Computed values

[TPSS] ilmenite CdSnO3 (R-3), +1.2% biaxial strain in the (10-10) plane: calculated energy gap = 1.2 eV [measured: unstrained CdSnO3 (ilmenite, R-3): band gap 3.07 eV]
[hybrid DFT (HSE06)] BiLaK2Se4 (P2/m): calculated energy gap = 2.4 eV
[hybrid DFT (HSE06)] Al4TiIr2 (R-3m), on the lattice of Ir2CuAl4: calculated energy gap = 0.0 eV
[DFT (LDA)] ordered CaS0.75Se0.25 (P4/mmm), at 0.5 GPa: calculated energy gap = 1.9 eV
[hybrid DFT (HSE06)] LiScO2 (I-42d): calculated energy gap = 6.3 eV
[hybrid DFT (HSE06)] ReBaN3 (Cmcm): calculated energy gap = 0.0 eV
[hybrid DFT (HSE06)] AlZn2Mo (P4/mmm): calculated energy gap = 0.0 eV
[DFT (r2SCAN)] KRbSb2S4 (C2), +1.6% biaxial strain in the (001) plane, other dimensions held: calculated energy gap = 2.0 eV
[DFT (r2SCAN)] RuCs2Br6 (Fm-3m) (remark: doubtful: the run may have ended in a false, metastable or unconverged electronic or spin state): calculated energy gap = 0.0 eV
[rVV10] In6S2Se2Te5 (C2/m), on the lattice of Sb6S2Se2Te5: calculated energy gap = 0.0 eV
[hybrid DFT (HSE06)] CdBa2B2O6 (C2/m), +2% uniaxial strain along [010]: calculated energy gap = 5.1 eV
[DFT (LDA)] BaCaOSe (P63mc): calculated energy gap = 2.9 eV
[hybrid DFT (HSE06)] Ga3MgSr (I-4m2), on the lattice of SrMgAl3: calculated energy gap = 0.0 eV
[hybrid DFT (HSE06)] Pd2NiMg3 (P4/mmm): calculated energy gap = 0.0 eV
[hybrid DFT (HSE06)] karrooite (MgTi2O5) (Cmcm): calculated energy gap = 4.5 eV [measured: band gap 3.6 eV (298 K)]
[DFT (LDA)] ZnCuMg (I4mm): calculated energy gap = 0.0 eV
[DFT (r2SCAN)] CdMg5S2Se2Te2 (P1), on the lattice of Mg5ZnS2Se2Te2: calculated energy gap = 2.4 eV
[hybrid DFT (HSE06)] GaMnGe (Fmmm): calculated energy gap = 0.0 eV
[HLE17] ordered Mg0.75Zn0.25O (Pmm2), at 8 GPa: calculated energy gap = 3.7 eV
[DFT (r2SCAN)] HfSiC2 (Pmc21), -3.6% biaxial strain in the (001) plane, other dimensions held: calculated energy gap = 0.4 eV
[optB86b-vdW] AlZn2Au4 (I4/mmm): calculated energy gap = 0.0 eV
[DFT (LDA)] titanite-type CaGe2O5 (C2/c), +2% biaxial strain in the (001) plane, other dimensions held: calculated energy gap = 2.4 eV
[hybrid DFT (HSE06)] ordered ZnS0.8Se0.2 (I-4): calculated energy gap = 3.2 eV
[M11] BiInO4 (P2/c), +1.5% biaxial strain in the (001) plane (remark: doubtful): calculated energy gap = 6.2 eV